First-principles data

Crystal  Space group  System  Functional  Net spin on all the C atoms [electrons]  Net spin on all the H atoms [electrons]  Net spin on all the Si atoms [electrons]
4H-silicon carbide  No. 186  hydrogen–vacancy defect pair (H_{i}–Vac_{Si}), 4H polytype, silicon k site, -2 charge state, spin-1/2, approximate point group C1  DFT-HSE06  0.93  0.02  0.05